Computed values

tetragonal PtPd9Sn2 (space group P4/mmm, tetragonal) | r2SCAN+SOC | density of electronic states g(E) within roughly 0.4 eV on either side of the Fermi level 0.800 states/eV per atom
rhombohedral RbSr2O6I (space group R-3, rhombohedral) | OFR2 | calculated largest Eg near the Fermi energy 2.938 eV | calculated gap between the highest occupied and lowest unoccupied levels 2.938 eV
cubic MgPtAgGa (space group F-43m, cubic), Cd atom occupying a Mg lattice site, 1 out of 8 | r2SCAN+SOC (remark: doubtful) | density of electronic states g(E) within roughly 0.4 eV on either side of the Fermi level 0.307 states/eV per atom
MgNi2AsO6 (space group R3), neutral Ni vacancy (site 2 of 2), 40-atom cell | BLYP+SOC | density of electronic states g(E) within roughly 0.4 eV on either side of the Fermi level 0.198 states/eV per atom | M_tot per cell 7.955 μB | maximum site-projected spin moment 1.364 μB | maximum absolute local orbital moment 0.094 μB
hexagonal Ti4CuGaN2 (space group P-6m2, hexagonal) | PET-OMat-S (machine-learned potential) (remark: without LO-TO splitting) | highest phonon wavenumber at q = 0 (without LO–TO splitting) 597 cm^-1
tetragonal LaTa2Fe3 (space group P4/mmm, tetragonal) | HSE06 | calculated electronic band gap 0.00 eV
(10-10) hexagonal Zr3RhPd2Al3 surface (space group P-62m, hexagonal), 12.4 Å thick layer | HSE06 | calculated electronic band gap 0.00 eV
trigonal Sc2C (space group P-3m1, trigonal), Ta atom occupying a Sc lattice site, 1 out of 18 | r²SCAN | density of electronic states g(E) within roughly 0.4 eV on either side of the Fermi level 0.763 states/eV per atom
Sc2HfPd3Ge3 (space group Amm2), neutral Ge-on-Sc antisite, 36-atom cell | r²SCAN | density of electronic states g(E) within roughly 0.4 eV on either side of the Fermi level 0.466 states/eV per atom
Co5Al6 (space group C2/m), Sn substituting for Al (12-fold site), 1 in 18 | rev-vdW-DF2 (remark: doubtful: it includes the strain energy of another functional's geometry) | ΔE_sub 1.13 eV
(11-20) rhombohedral KIrF6 surface (space group R-3m, rhombohedral), 11.4 Å thick layer | r2SCAN+rVV10 | maximum site-projected spin moment 1.054 μB
triclinic Ta9As2Te16 (space group P1, triclinic), mid pair | r2SCAN+D3(BJ) | d_min(As–As) 3.556 Å